Simulation summary

## InAl3O6 in R-3
GGA-PBEsol results
conduction-band effective mass: 0.37 mₑ

## Ca2In2O5 in Ima2, +1% biaxial strain in the (001) plane, other dimensions held
r2SCAN meta-GGA results
conduction-band effective mass: 0.34 mₑ

## Cd$_2$Zn$_2$Se$_3$Te in Pm
vdW-DF results
conduction-band effective mass: 0.06 mₑ

## Pb$_2$HfSnO$_6$ in P4/mmm, at a pressure of 20 GPa
GGA-PBEsol results
remark: doubtful
conduction-band effective mass: 0.25 mₑ

## Ca2LaRuO6 in R-3
GGA-PBEsol results
remark: not the ground state
conduction-band effective mass: 0.85 mₑ

## YScAlN3 in Imm2, at 12 GPa
GGA-PBE results
remark: doubtful
conduction-band effective mass: 0.27 mₑ

## ordered WS$_{0.5}$Se$_{1.5}$ in P3m1
vdW-DF-C09 results
conduction-band effective mass: 0.49 mₑ

## Sc$_2$SeTe$_2$, atomically thin sheet
GGA-PBEsol results
conduction-band effective mass: 0.50 mₑ

## Zn$_2$PI in P3m1
GGA-PBEsol results
conduction-band effective mass: 0.18 mₑ

## ordered Si$_{0.5}$Ge$_{0.5}$ in P$\bar{3}$m1
WC results
conduction-band effective mass: 0.21 mₑ

## BaGe$_6$N$_8$ in Imm2
GGA-PBE results
remark: doubtful
conduction-band effective mass: 0.77 mₑ

## Si3As4 in P-43m
GGA-PBE results
conduction-band effective mass: 0.29 mₑ

## MgZrTiO$_5$ in Amm2, shear strain of +3% between the [100] and [010] directions
r2SCAN meta-GGA results
remark: doubtful
conduction-band effective mass: 2.95 mₑ

## TiSiO4 in P2, +3% shear strain between [100] and [001]
r2SCAN meta-GGA results
remark: doubtful
conduction-band effective mass: 5.47 mₑ

## Zn5S2SeTe2 in C222
DFT-LDA results
conduction-band effective mass: 0.11 mₑ

## Na3SbSeS3 in R3m, -0.75% biaxial strain in the (0001) plane
mBJ results
conduction-band effective mass: 1.17 mₑ

## AlB$_5$N$_6$ in P$\bar{6}$2m, uniaxial [1$\bar{1}$00] strain of -1.5%
PBE+D3(BJ) results
remark: doubtful
conduction-band effective mass: 1.02 mₑ

## ScSbSTe$_2$ in R3m
PBE+D3(BJ) results
conduction-band effective mass: 0.97 mₑ

## BaTiO2S in Pm, -2.4% uniaxial strain along [010], other dimensions held
GGA-PBEsol results
remark: doubtful
conduction-band effective mass: 1.05 mₑ

## CaAl$_2$ZrO$_6$ in R32, at a pressure of 3 GPa
GGA-PBEsol results
conduction-band effective mass: 1.80 mₑ

## AgLaTiO4 in I4mm
GGA-PBEsol results
conduction-band effective mass: 0.82 mₑ

## quartz-type GeO$_2$
mBJ results
conduction-band effective mass: 0.51 mₑ

## ordered In$_{0.5}$Ga$_{1.5}$O$_3$ in Cm, at a pressure of 6 GPa
GGA-PBEsol results
conduction-band effective mass: 0.21 mₑ

## Y$_6$InAlN$_8$ in P$\bar{4}$2m
GGA-PBEsol results
conduction-band effective mass: 0.28 mₑ

## Ti$_2$Sn$_3$O$_{10}$ in Cmmm
GGA-PBEsol results
conduction-band effective mass: 0.73 mₑ

## LaScTe$_3$ in P3m1, fixed LaAlTe$_3$ cell
PBE+D3(BJ) results
conduction-band effective mass: 2.35 mₑ

## wurtzite ZnO in P63mc, -2% uniaxial strain along [1-100]
DFT-LDA results
conduction-band effective mass: 0.15 mₑ
measured: unstrained ZnO (P63mc): electron mass 0.27 m_e (mean value)

## LaYSc$_2$O$_6$ in P$\bar{3}$m1, +1% (10$\bar{1}$0) biaxial strain
DFT-LDA results
conduction-band effective mass: 0.94 mₑ

## Cd4HgSe5 in I-4m2
r2SCAN meta-GGA results
conduction-band effective mass: 0.06 mₑ

## Ba$_2$S$_3$ in I4$_1$md, uniaxial [001] strain of +1.5%
GGA-PBEsol results
conduction-band effective mass: 0.63 mₑ

## Ba$_3$HfTi$_2$O$_9$ in Cm
GGA-PBEsol results
conduction-band effective mass: 0.65 mₑ

## chalcopyrite BeSiN$_2$
GGA-PBEsol results
conduction-band effective mass: 0.35 mₑ